First-principles data

Hf2ZrNi3PdAs4 (space group Pm, No. 6)
functional: DFT-HSE06
calculated SOC-corrected band gap: 0.00 eV

Hg3ZrS2F6 (space group P-3m1, No. 164)
functional: DFT-r2SCAN
dE_g/dP: -54.3 meV/GPa
calculated hydrostatic deformation potential of the gap (dE_g/dlnV): 1.51 eV
calculated derivative of the smallest direct gap with respect to ln V: 1.91 eV
incompressibility K: 27.8 GPa

Ca3Pd4Bi8 (space group Pbam, No. 55)
functional: r2SCAN+rVV10
average Bader charge of Ca: 1.39 e
average Bader charge of Pd: -0.73 e
average Bader charge of Bi: -0.16 e

MnCr2Te4 (space group Fd-3m)
functional: r2SCAN+rVV10
unscreened plasma frequency: 0.41 eV
rms band velocity at the Fermi level: 1.60 ×10⁵ m/s
product of resistivity and mean free path: 514 ×10⁻¹⁶ Ω m²
spin polarization of the current: 100 %

Ca4LaSe5 (space group I4/mmm)
functional: r2SCAN+rVV10
formation energy from the elements: -2.30 eV per atom

B2 NdCd
functional: DFT-r2SCAN
Nd 5d projected DOS at the Fermi level (states/eV per Nd atom): 1.37
Cd 4d projected DOS at the Fermi level (states/eV per Cd atom): 0.013

BaAuCmSe3 (space group Cmcm)
functional: r2SCAN+rVV10
Cm spin moment magnitude (with SOC): 6.57 Bohr magnetons

Pt2In3 (space group P-3m1, No. 164)
functional: DFT-r2SCAN
mean imaginary part of the interband dielectric function from 800 to 2500 nm: 16

NaPtAlO4 (space group Imma, No. 74)
functional: DFT-r2SCAN
modulus of rigidity (G): 62.4 GPa
elastic modulus: 165 GPa
Poisson's ratio (μ): 0.32
density ρ: 6.60 g/cm³
incompressibility K: 148 GPa
A_U: 0.95

Na2PdIn8 (space group P4/mmm, No. 123)
functional: DFT-r2SCAN
ħω_p (intraband, unscreened): 6.28 eV
lowest bare plasma energy over all polarisations: 5.36 eV
lowest plasmon energy ħω_pl: 11.27 eV
Q_LSP (−ε′/ε″) at 633 nm: 1.4
percentage of solar radiation absorbed by an opaque slab: 18 %
light transmittance τ_v of a 10 nm layer: 18 %

KAgSn2Br6 (space group P1)
functional: r2SCAN+rVV10 shifted to the HSE06 gap
principal refractive index at 589 nm (36° from a): 2.19
refractive index n at 48° from [010] (λ = 589 nm): 2.29
refractive index n at 42° from [010] (λ = 589 nm): 2.36

NiCu2Zn9 (space group P-1, No. 2)
functional: DFT-r2SCAN
worst-axis ρ_0λ: 9.60 ×10⁻¹⁶ Ω m²

Ra2YCr3O8 (space group P4/mmm, No. 123)
functional: r2SCAN+U
density of states at the Fermi level with spin-orbit coupling: 0.11 per eV per atom

Ba3TaP4 (space group Pnma, No. 62)
functional: r2SCAN+rVV10
calculated E_g: 0.00 eV

La8PdGe2 (space group C2/m, No. 12)
functional: DFT-r2SCAN
net magnetization: 0.00 μB/atom

YbH2 (space group Fm-3m, No. 225)
functional: DFT-r2SCAN
unscreened plasma frequency: 3.30 eV
rms band velocity at the Fermi level: 2.09 ×10⁵ m/s
product of resistivity and mean free path: 15.4 ×10⁻¹⁶ Ω m²